DFT results

the attack of F⁻(aq) that cleaves the Sn–O linkage in Sn(OH)3–OSi(OH)3 (a molecular model of tin silicate) (1 M etchant, 3 more waters treated explicitly, bond from the metal to the incoming group forms first) was studied in ωB97M-V/SMD//B3LYP-D4 (remark: this method missed its lab check; includes the metal's uptake of water; the metal may hold too few waters; forms with a further bridge, which can be much lower, were left out), where its Gibbs energy of the product complex relative to the separated reactants (25 °C) equals -57.0 kJ/mol. Within ωB97M-V/C-PCM//B3LYP-D4, the reaction of the HF2⁻ anion with SiF3–OSiH3 (model compound for SiO2) that cleaves the Si–O linkage in water (microsolvated by 4 extra waters, 1 mol/L etchant, associative route) (remark: this method missed its lab check) is found to have a Gibbs energy of the product complex relative to the separated reactants (25 °C) of -41.1 kJ/mol.